Simulation summary

compound, space group, system, functional, calculated min. direct gap [eV]
ordered In₀.₂Ga₀.₈P, R3m, "uniaxial ε_[0001] = +2%, ε_⊥ = 0", HSE, 1.844
Cs4AuHCl2, P2/m, +1.5% uniaxial strain along [010], DD-RSH-CAM, 4.959
LiNbO₂, P6₃/mmc, under uniaxial strain of -3% in the [11-20] direction, r2SCANh, 2.193
AlGa₂P₂Sb, Cm, -, TPSSh, 1.450